Task: estimate the r2SCAN result for orthorhombic Pd3Ge(130) surface (Cmcm, #63) (Ge termination above Pd).
Answer: half the trace of the surface stress tensor (tensile positive) 2.2 N/m